compound; symmetry; system; method; remark; result
(22-1)-oriented ThOs2P2 surface; No. 15; -; r2SCAN; -; work function φ 4.2 eV
NbAlSb; No. 129; -; r²SCAN+rVV10; -; "shear modulus 72 GPa; elastic modulus (E) 182 GPa"
Fe3Co4Zn; No. 123; -; r2SCAN; -; K0 191 GPa
Ac2Zr2O7; Fd-3m; -; HSE06; -; formation energy per atom -3.6 eV per atom
BiAsSe3; R-3; -; vdW-DF-cx; -; "ρ 6.25 g cm⁻³; energy relative to competing phases 107 meV/atom"
SrNi2Pt3; No. 191; -; r2SCAN; -; "ρ 12.94 g cm⁻³; energy relative to competing phases 23 meV/atom; energy of cohesion 5.20 eV per atom; N(EF) 0.59 per eV per atom"
AgSn4Se5; I4/m; -; r²SCAN+rVV10; -; calculated energy band gap 0.0 eV
FeIn2CrO6; R3; -; HSE06; -; "calculated minimum direct band gap 3.45 eV; ρ 6.41 g cm⁻³; energy relative to competing phases 53 meV/atom"
Mn4ZnC2; No. 62; compare: mixture; BEEF-vdW; -; "E_f (BEEF-vdW) -0.015 eV per atom; Bayesian error estimate for the energy of formation (BEEF-vdW) 0.106 eV per atom; ensemble uncertainty of the reaction energy for formation from the competing phases 24 meV/atom; share of ensemble functionals that energetically favor it over the mixture of competing phases 11 %"
(0001)-oriented Ni9Cu3Ge4Si2 surface; No. 189; nonmagnetic calculation; r2SCAN; -; surface energy per unit area 1.4 J m⁻²
(010)-oriented wolframite InTaO4 surface; No. 13; -; r2SCAN; -; surface energy per unit area 1.0 J m⁻²
Fe4NiSi3; No. 162; -; r2SCAN; the magnetic order is undecided; "largest local moment 2.33 Bohr magnetons; saturation magnetic polarisation Js 0.00 T; magnitude of the spin polarisation of the Fermi-level density of states 0.00 %; FM stabilisation energy against the most favourable competing order -3 meV per magnetic atom"
V3GaC2; No. 194; -; r2SCAN; -; net magnetic moment μ 0.0 μB/atom
YbPtInGa; No. 36; -; r2SCAN; -; "ρ 11.29 g cm⁻³; energy relative to competing phases 25 meV/atom; energy of cohesion 4.09 eV per atom; N(EF) 0.84 per eV per atom"
Zn5InGaO8; No. 10; -; r2SCAN; -; calculated energy band gap 1.5 eV
(311)-oriented Mo3Ni20B6 surface; No. 225; nonmagnetic calculation; PBEsol; -; work function φ 5.0 eV